Computed values

With LAK with a full core hole on r2SCAN geometries, we obtain for an O atom (of a hydroxyl; neighbours Ga at 1.86 Å (which has 4 O), Zn at 1.91 Å (4 O); H at 1.005 Å; 1.0 Å from the defect) at interstitial H (charge +1; as a hydroxyl; nearest metals Zn at 2.4 Å, Ga at 2.5 Å, Zn at 2.6 Å, Zn at 2.8 Å and Zn at 2.9 Å) in amorphous In-Ga-Zn oxide (In:Ga:Zn = 1:3:6) (remark: such values missed their lab check; a learned potential made the glass) a shift in the O K-edge absorption threshold with respect to the same atom without the defect of 2.14 eV and a shift in the center of gravity of the O K-edge absorption relative to the same atom without the defect of 1.16 eV.

Calculations on an O atom (neighbours Zn at 1.85 Å (which has 3 O), Ga at 1.90 Å (4 O), In at 2.12 Å (3 O); 2.68 Å from the defect) at an O vacancy (charge 0; the missing O was bonded to 2 In and 1 Zn; nearest metals In at 2.1 Å, In at 2.2 Å, Zn at 2.5 Å, Zn at 2.8 Å and Zn at 3.6 Å) in low-density amorphous InGaZnO4 (4.75 g/cm³) with r2SCAN with half a core hole (remark: such values missed their lab check; a learned potential made the glass) yield a shift in the O K-edge absorption threshold with respect to the same atom without the defect of -0.59 eV and a shift in the center of gravity of the O K-edge absorption relative to the same atom without the defect of -0.35 eV.